Simulation summary

MgScPd4Sn2 (11-20) surface [R-3m], 4.6 Å thick by PBEsol => surface energy σ 1.12 J m-2
Sc3ZnN [Cmcm] by MACE-MPA-0 (machine-learned potential) => average volume per atom 17.2 Å³ per atom
Mg2Au4AgZn [P4/mmm], neutral N interstitial, 32-atom cell by r2SCAN => largest host-atom relaxation distance 0.352 Å
ScMnAsO [P4/nmm], neutral vacant manganese site, 32-atom host supercell by LDA => DOS near EF (about ±0.4 eV) 0.585 states/eV per atom, spin polarization near the Fermi level 2.42 %, highest spin moment of any atom 3.437 Bohr magnetons
V7Cr [I4/mmm], substitutional niobium on the chromium site, 1 out of 4 by PBEsol => DOS near EF (about ±0.4 eV) 1.512 states/eV per atom
ErAgTe2 [P-42_1m] by PBEsol => formation energy per atom -0.86 eV atom⁻¹
A15 Mo3Ge, substitutional arsenic on the molybdenum site, 1 out of 24 by GAM => DOS near EF (about ±0.4 eV) 0.529 states/eV per atom
HfTaSi, slab model of the (100) surface, film thickness ~11 Å, plane indexed on the ordered lattice, Zr replacing the outermost Ta atoms by r2SCAN => work function Φ 3.83 eV